Q: What does r2SCAN give for Ga8ZnPt6 (space group #148)?
A: The mean Bader atomic volume of platinum is 21.4 Å3, the mean Bader atomic volume of zinc is 11.6 Å3 and the mean Bader atomic volume of gallium is 13.0 Å3.